Calculated properties

Task: estimate the r²SCAN result for Ca₄H₂O₁₁Si₃ (space group Ama2, orthorhombic).
Answer: magnetic moment 0.0 μB/atom

Task: estimate the r²SCAN result for O₈PVY₂ (space group I4̄m2, tetragonal).
Answer: magnetic moment 0.0 μB/atom

Task: estimate the r2SCAN+U result for F₆FeLiNa₂ (space group Fm3̄m, cubic).
Answer: magnetic moment 0.0 μB/atom

Q: What does LDA give for Al₂Sc (space group I4₁/amd, tetragonal)?
A: The magnetic moment is 0.0 μB/atom.

Q: What does HSE06 give for Cs₂I₆SbTl (space group Fm3̄m, cubic)?
A: The magnetic moment is 0.0 μB/atom.

Task: estimate the r2SCAN+rVV10 result for Cs2GeI4 (space group Fmm2).
Answer: magnetic moment 0.0 μB/atom

Task: estimate the HSE06 result for InGaO3 (space group R3m).
Answer: magnetic moment 0.0 μB/atom

Task: estimate the r²SCAN result for CdLaNaO₃ (space group Imm2, orthorhombic).
Answer: magnetic moment 0.0 μB/atom

Task: estimate the r²SCAN result for CeIrPt₄Si (space group P4/mmm, tetragonal).
Answer: magnetic moment 0.0 μB/atom

Task: estimate the r²SCAN result for Al₂CaPd₂ (space group I4/mmm, tetragonal).
Answer: magnetic moment 0.0 μB/atom

Q: What does r²SCAN give for KNb₃O₈ (space group Cmcm, orthorhombic)?
A: The magnetic moment is 0.0 μB/atom.

Q: What does r2SCAN+D3 give for BaPtCl5 (space group P-4m2)?
A: The magnetic moment is 0.0 μB/atom.

Q: What does r²SCAN give for RbKWO4 (space group P3m1)?
A: The magnetic moment is 0.0 μB/atom.

Q: What does r²SCAN give for Na3Li5Si2O8 (space group Cc)?
A: The magnetic moment is 0.0 μB/atom.

Q: What does r²SCAN give for Be₄Cu₃Pt (space group Im3̄m, cubic)?
A: The magnetic moment is 0.0 μB/atom.

Q: What does r2SCAN+rVV10 give for Ga₄Mg₃S₉ (space group P3̄m1, trigonal)?
A: The magnetic moment is 0.0 μB/atom.

Q: What does r²SCAN give for C₂O₂RbZr₃ (space group P6₃/mmc, hexagonal)?
A: The magnetic moment is 0.0 μB/atom.

Q: What does r²SCAN give for HfPd₃ (space group Pm3̄m, cubic)?
A: The magnetic moment is 0.0 μB/atom.

Q: What does HSE06 give for CsLu(CO3)2 (space group I-4m2)?
A: The magnetic moment is 0.0 μB/atom.

Q: What does HSE06 give for cubic AgCl₆Cs₂In?
A: The magnetic moment is 0.0 μB/atom.

Task: estimate the r²SCAN result for LaCd3 (space group Cmcm).
Answer: magnetic moment 0.0 μB/atom

Q: What does r²SCAN give for AuBiNa₂ (space group P6₃/mmc, hexagonal)?
A: The magnetic moment is 0.0 μB/atom.

Task: estimate the r²SCAN result for AsKMg (space group P4/nmm, tetragonal).
Answer: magnetic moment 0.0 μB/atom

Task: estimate the r²SCAN result for C49 HfSi₂ (space group Cmcm, orthorhombic).
Answer: magnetic moment 0.0 μB/atom

Task: estimate the r2SCAN+rVV10 result for CaS₃Sn (space group R3̄, rhombohedral).
Answer: magnetic moment 0.0 μB/atom

Task: estimate the HSE06 result for BrHgK (space group P4/nmm, tetragonal).
Answer: magnetic moment 0.0 μB/atom

Q: What does r²SCAN give for Ca₃K₂Na₇O₄ (space group R3̄m, rhombohedral)?
A: The magnetic moment is 0.0 μB/atom.

Task: estimate the HSE06 result for F₁₆Zr₅ (space group P4/nnc, tetragonal).
Answer: magnetic moment 0.0 μB/atom

Q: What does r2SCAN+rVV10 give for C₄O₅Ti (space group P1, triclinic)?
A: The magnetic moment is 0.0 μB/atom.

Task: estimate the r²SCAN result for Ac3Pt5 (space group P-62m).
Answer: magnetic moment 0.0 μB/atom

Q: What does r2SCAN+rVV10 give for Al₂GeMgSb₄ (space group I4̄, tetragonal)?
A: The magnetic moment is 0.0 μB/atom.

Q: What does r2SCAN+rVV10 give for NaAlP2O7 (space group P21/c)?
A: The magnetic moment is 0.0 μB/atom.